Crystal & Symmetry & System & Theory & Result & lab value \\
\hline
orthorhombic Na$_3$BeAlSi$_2$O$_8$ & #18 & - & r2SCAN & enthalpy of formation -2.83 eV atom⁻¹ & - \\
TaFeRuAl & F-43m & - & HSE06 & calculated E$_{gap}$ 1.18 eV & - \\
Co2HfGa & Fm-3m & - & r2SCAN & crystallographic density D$_x$ 11.14 g/cm3; energy relative to the most stable decomposition products -72 meV atom⁻¹; crystal binding energy relative to isolated atoms 5.12 eV atom⁻¹; density of states at the Fermi energy 0.24 per eV per atom & - \\
β-Si3N4 & P63/m & - & PBE & crystallographic density D$_x$ 3.13 g/cm3; energy relative to the most stable decomposition products -462 meV atom⁻¹; crystal binding energy relative to isolated atoms 6.03 eV atom⁻¹ & density = 3.2 g/cm³ (β, whisker); Si3N4 (hexagonal): cohesive energy = 5.93 eV per atom (atomization energy from thermochemical data at 298 K) \\
orthorhombic Ta$_2$IrB$_2$ & #65 & no spin & PBE & volume per atom 12.1 A^3/atom & - \\
monoclinic GdSiTe$_3$ & #12 & - & r²SCAN+rVV10 & enthalpy of formation -0.87 eV atom⁻¹ & - \\
Na3FeO4 & P2/c & - & r²SCAN+U & maximum magnetic moment on an individual atom 2.69 μ_B; μ_0M_s 0.00 T; min(E$_{non}$-FM) − E$_{FM}$ -27 meV per magnetic atom & - \\
monoclinic manganese(III) oxyhydroxide (MnO(OH)) & #8 & - & r²SCAN+U+rVV10 & enthalpy of formation -1.66 eV atom⁻¹ & MnO(OH) (monoclinic, P21/c): formation enthalpy = -577 kJ/mol (298 K) \\